When Rb<sub>2</sub>HfO<sub>2</sub>F<sub>2</sub> [No. 139] is calculated with DFT-r2SCAN, the volume per atom is 17.4 Å3/atom.